DFT results

At the transition-state theory on PBEsol with r2SCAN+rVV10's prefactor level, a single In adatom on monolayer 1T-HfS2 (remark: the same calculation in r2SCAN+rVV10 missed its lab check on barriers; only a scale, as the barrier is under 3 kT) shows a k_hop per path along the easiest direction (T = 250 °C) of 6.4e+10 s⁻¹ and a k_hop per path along the easiest direction (T = 400 °C) of 1.2e+11 s⁻¹.